Calculations on Zn4S3Se (P3m1) (+1% biaxial strain in the (11-20) plane) with PBEsol yield a lowest zone-center optical phonon frequency (negative if imaginary) of 45.92 1/cm, a mean electronic dielectric constant ε∞ of 6.367 and a n∞ (orientational average) of 2.523.
Calculations on NbCoSn half-Heusler with PBEsol yield a lowest zone-center optical phonon frequency (negative if imaginary) of 212.9 1/cm and a birefringence (ne − no) of 0.000.